DFT results

According to r²SCAN, an O atom (bonded to 1 In, 2 Ga and 1 Zn; 3.39 Å from the defect) at interstitial H (charge -1; as H on metal; nearest metals Ga at 1.7 Å, Zn at 1.9 Å, Ga at 2.4 Å, Ga at 2.6 Å and Ga at 3.2 Å) in amorphous InGaZnO$_{4}$ generated with a cooling rate of 3 K/ps (remark: not checked against measurements; a learned potential made the glass; usually not the lowest form at this charge; without the cell's charged background, about 0.2 eV higher per unit of positive charge; with the core hole its sign may differ) has an O 1s XPS binding energy shift (initial-state approximation) referenced to the mean of all O sites in the defect-free film of -0.18 eV and an O 1s BE shift (initial state only, same atom, defective minus pristine) of -0.29 eV.
According to r²SCAN, an O atom (bonded to 1 In and 2 Ga; 3.49 Å from the defect) at an O vacancy (charge 0; the missing O was bonded to 1 In, 1 Ga and 1 Zn; nearest metals Ga at 1.5 Å, In at 1.9 Å, Zn at 2.5 Å, Ga at 3.4 Å and Zn at 3.5 Å) in amorphous multicomponent oxide with In, Ga and Zn cations in a mole ratio of 2:1:1 (remark: not checked against measurements; a learned potential made the glass; with the core hole its sign may differ) has an O 1s XPS binding energy shift (initial-state approximation) referenced to the mean of all O sites in the defect-free film of 0.42 eV and an O 1s BE shift (initial state only, same atom, defective minus pristine) of 0.00 eV.
According to r²SCAN, an O atom (neighbours Zn at 1.90 Å (which has 4 O), Zn at 1.95 Å (4 O), In at 2.20 Å (5 O), In at 2.32 Å (6 O); 2.52 Å from the defect) at an O vacancy holding one H (charge -1; as H on metal; the missing O was bonded to 1 In, 1 Ga and 2 Zn; nearest metals In at 1.4 Å, In at 2.1 Å, In at 2.1 Å, Zn at 3.0 Å and Ga at 3.4 Å) in amorphous In-Ga-Zn oxide (In:Ga:Zn = 4:2:3) (remark: not checked against measurements; a learned potential made the glass; metals trap two of the electrons, and in HSE06 such forms are almost never as stable as charge +1; without the cell's charged background, about 0.2 eV higher per unit of positive charge; with the core hole its sign may differ) has an O 1s XPS binding energy shift (initial-state approximation) referenced to the mean of all O sites in the defect-free film of -0.28 eV and an O 1s BE shift (initial state only, same atom, defective minus pristine) of -0.61 eV.
According to r²SCAN, an O atom (bonded to 4 Zn; 3.39 Å from the defect) at an O vacancy holding one H (charge +1; as H on metal; the missing O was bonded to 2 In and 2 Zn; nearest metals Zn at 2.0 Å, In at 2.3 Å, Zn at 2.4 Å, In at 2.5 Å and Zn at 2.9 Å) in amorphous multicomponent oxide with In, Ga and Zn cations in a mole ratio of 5:1:6 (remark: not checked against measurements; a learned potential made the glass; without the cell's charged background, about 0.2 eV higher per unit of positive charge; with the core hole its sign may differ) has an O 1s XPS binding energy shift (initial-state approximation) referenced to the mean of all O sites in the defect-free film of 0.12 eV and an O 1s BE shift (initial state only, same atom, defective minus pristine) of 0.26 eV.
According to r²SCAN, an O atom (bonded to 3 In and 1 Zn; 3.05 Å from the defect) at an O vacancy holding one H (charge -1; as H on metal; the missing O was bonded to 2 In, 1 Ga and 1 Zn; nearest metals Zn at 1.9 Å, In at 2.0 Å, In at 2.5 Å, Ga at 2.6 Å and Zn at 3.2 Å) in amorphous multicomponent oxide with In, Ga and Zn cations in a mole ratio of 2:1:2 (remark: not checked against measurements; a learned potential made the glass; metals trap two of the electrons, and in HSE06 such forms are almost never as stable as charge +1; without the cell's charged background, about 0.2 eV higher per unit of positive charge; with the core hole its sign may differ) has an O 1s XPS binding energy shift (initial-state approximation) referenced to the mean of all O sites in the defect-free film of 0.35 eV and an O 1s BE shift (initial state only, same atom, defective minus pristine) of 0.20 eV.